Simulation summary

triclinic RuPoBr₆ in P1̄, no. 2 was studied in r²SCAN+rVV10, where its ρ equals 5.23 g/cm3, its E_compound − E_competing phases equals 31 meV/atom and its cohesive energy of the solid equals 2.68 eV atom⁻¹.